Calculated properties

scalar-relativistic r²SCAN predicts that an isolated pair of neutral C and Te atoms (lowest electronic state found, relative to the separate atoms) (remark: not checked against measurements) has a V(r = 1.6 Å) of -2.575 eV and a V(r = 1.8 Å) of -4.607 eV.

scalar-relativistic PBE0 predicts that a single gas-phase pair of neutral H and Au atoms (lowest-lying state found, measured from the free-atom dissociation limit) (remark: not checked against measurements) has a V(r = 1.3 Å) of -2.254 eV.

scalar-relativistic r²SCAN gives a single gas-phase pair of neutral Ag and Cd atoms (lowest-lying state found, measured from the free-atom dissociation limit) (remark: not checked against measurements) a V(r = 1.4 Å) of 47.15 eV, a V(r = 1.5 Å) of 30.29 eV, a V(r = 1.6 Å) of 19.30 eV, a V(r = 1.8 Å) of 7.443 eV, a V(r = 2 Å) of 2.436 eV and a V(r = 2.2 Å) of 0.386 eV.

scalar-relativistic ωB97M-V predicts that a single gas-phase pair of neutral As and Se atoms (lowest-lying state found, measured from the free-atom dissociation limit) (remark: not checked against measurements) has a V(r = 0.25 Å) of 11342.2 eV, a V(r = 0.3 Å) of 7350.4 eV, a V(r = 0.35 Å) of 4890.1 eV, a V(r = 0.4 Å) of 3415.8 eV, a V(r = 0.45 Å) of 2443.7 eV and a V(r = 0.5 Å) of 1778.6 eV.

scalar-relativistic r²SCAN predicts that an isolated pair of neutral Sr and In atoms (lowest electronic state found, relative to the separate atoms) (remark: not checked against measurements) has a V(r = 2.2 Å) of 2.680 eV, a V(r = 2.4 Å) of 0.932 eV, a V(r = 2.6 Å) of 0.024 eV and a V(r = 2.8 Å) of -0.384 eV.

scalar-relativistic LDA predicts that a single gas-phase pair of neutral Ni and Te atoms (lowest-lying state found, measured from the free-atom dissociation limit) (remark: not checked against measurements) has a V(r = 1.3 Å) of 34.75 eV, a V(r = 1.4 Å) of 20.10 eV, a V(r = 1.5 Å) of 10.74 eV, a V(r = 1.6 Å) of 4.718 eV, a V(r = 1.8 Å) of -1.557 eV and a V(r = 2 Å) of -3.859 eV.

scalar-relativistic Hartree-Fock predicts that an isolated pair of neutral Rh and Hf atoms (lowest electronic state found, relative to the separate atoms) (remark: not checked against measurements; lacks spin-orbit coupling, which matters here) has a V(r = 1.1 Å) of 131.8 eV, a V(r = 1.2 Å) of 79.89 eV, a V(r = 1.3 Å) of 48.23 eV, a V(r = 1.4 Å) of 28.82 eV, a V(r = 1.5 Å) of 16.72 eV and a V(r = 1.6 Å) of 9.419 eV.

scalar-relativistic PBE0 gives a single gas-phase pair of neutral N and Pt atoms (lowest-lying state found, measured from the free-atom dissociation limit) (remark: not checked against measurements; lacks spin-orbit coupling, which matters here) a V(r = 1.4 Å) of -0.560 eV and a V(r = 1.5 Å) of -2.630 eV.

scalar-relativistic CCSD(T) gives a single gas-phase pair of neutral Fe and Cs atoms (lowest-lying state found, measured from the free-atom dissociation limit) (remark: not checked against measurements) a V(r = 0.4 Å) of 4164.4 eV, a V(r = 0.45 Å) of 2974.7 eV, a V(r = 0.5 Å) of 2124.0 eV, a V(r = 0.6 Å) of 1147.1 eV, a V(r = 0.7 Å) of 674.5 eV and a V(r = 0.8 Å) of 416.6 eV.

scalar-relativistic CCSD(T) gives a single gas-phase pair of neutral He and B atoms (lowest-lying state found, measured from the free-atom dissociation limit) (remark: not checked against measurements) a V(r = 0.6 Å) of 24.23 eV, a V(r = 0.7 Å) of 14.15 eV, a V(r = 0.8 Å) of 8.649 eV, a V(r = 0.9 Å) of 5.632 eV, a V(r = 1 Å) of 3.938 eV and a V(r = 1.1 Å) of 2.929 eV.

scalar-relativistic CCSD(T) predicts that a single gas-phase pair of neutral Ne and Se atoms (lowest-lying state found, measured from the free-atom dissociation limit) (remark: not checked against measurements) has a V(r = 1 Å) of 51.77 eV, a V(r = 1.1 Å) of 32.10 eV, a V(r = 1.2 Å) of 20.42 eV, a V(r = 1.3 Å) of 13.34 eV, a V(r = 1.4 Å) of 8.972 eV and a V(r = 1.5 Å) of 6.224 eV.

scalar-relativistic Hartree-Fock gives a single gas-phase pair of neutral Ag and Cs atoms (lowest-lying state found, measured from the free-atom dissociation limit) (remark: not checked against measurements) a V(r = 0.8 Å) of 734.0 eV, a V(r = 0.9 Å) of 469.7 eV, a V(r = 1 Å) of 297.1 eV, a V(r = 1.1 Å) of 189.0 eV, a V(r = 1.2 Å) of 122.1 eV and a V(r = 1.3 Å) of 80.42 eV.

scalar-relativistic ωB97M-V gives a single gas-phase pair of neutral Be and Kr atoms (lowest-lying state found, measured from the free-atom dissociation limit) (remark: not checked against measurements) a V(r = 0.1 Å) of 10008.6 eV, a V(r = 0.125 Å) of 6931.8 eV, a V(r = 0.15 Å) of 5011.0 eV, a V(r = 0.2 Å) of 2874.4 eV, a V(r = 0.25 Å) of 1826.0 eV and a V(r = 0.3 Å) of 1254.6 eV.

scalar-relativistic CCSD(T) predicts that a single gas-phase pair of neutral Al and Ge atoms (lowest-lying state found, measured from the free-atom dissociation limit) (remark: not checked against measurements) has a V(r = 0.2 Å) of 7956.7 eV, a V(r = 0.25 Å) of 4997.1 eV, a V(r = 0.3 Å) of 3269.4 eV, a V(r = 0.35 Å) of 2210.8 eV, a V(r = 0.4 Å) of 1542.5 eV and a V(r = 0.45 Å) of 1113.0 eV.

scalar-relativistic LDA predicts that a single gas-phase pair of neutral H and Ne atoms (lowest-lying state found, measured from the free-atom dissociation limit) (remark: not checked against measurements) has a V(r = 2 Å) of 0.049 eV, a V(r = 2.2 Å) of 0.002 eV and a V(r = 2.4 Å) of -0.016 eV.

scalar-relativistic PBE0 gives an isolated pair of neutral K and Lu atoms (lowest electronic state found, relative to the separate atoms) (remark: not checked against measurements) a V(r = 0.3 Å) of 7803.2 eV, a V(r = 0.35 Å) of 5197.9 eV, a V(r = 0.4 Å) of 3582.9 eV, a V(r = 0.45 Å) of 2507.1 eV, a V(r = 0.5 Å) of 1786.5 eV and a V(r = 0.6 Å) of 973.7 eV.